First-principles data

1. YIrSi3 [I4mm]: PBEsol with spin–orbit coupling superconducting temperature at other mu star (0.10) 0.57 K, superconducting temperature at other mu star (0.16) 0.00 K